Computed values

formation of Ti(N(CH3)2)Cl3 and SiH3CH3 from Ti(CH3)Cl3 and SiH3N(CH3)2 by gas-phase ligand exchange / ωB97X-D3(BJ) / Ti-N distance (new bond in the first product): 1.81 Å / Ti-N Mayer bond order (new bond in the first product): 1.24 / Hirshfeld charge on the Ti in the first product: 0.43 e / Si-C distance (new bond in the second product): 1.87 Å / Si-C Mayer bond order (new bond in the second product): 1.10 / Hirshfeld charge on the Si in the second product: 0.31 e
the gas-phase ligand exchange Ti(N(CH3)2)2Cl2 + SiH2Cl2 → Ti(N(CH3)2)Cl3 + SiH2ClN(CH3)2 / ωB97X-D3(BJ) / Ti-N distance (reacting bond in the first reactant): 1.84 Å / Ti-N Mayer bond order (reacting bond in the first reactant): 1.15 / Hirshfeld charge on the Ti in the first reactant: 0.45 e / Si-Cl distance (reacting bond in the second reactant): 2.04 Å / Si-Cl Mayer bond order (reacting bond in the second reactant): 1.18 / Hirshfeld charge on the Si in the second reactant: 0.35 e
the second transition state in the aqueous cleavage of the Ti-N bond of Ti(OH)3-NH2 (a cluster model of the oxidised surface of a nitride of Ti) by HCl, 3 further explicit waters, etchant at 1 mol/L, its parts already together, a path on which the metal first binds the new group; at this point: Ti-N breaks / B3LYP-D4/C-PCM / Ti-N distance (bond to the leaving group): 2.966 Å / magnitude of the imaginary frequency: 142 cm-1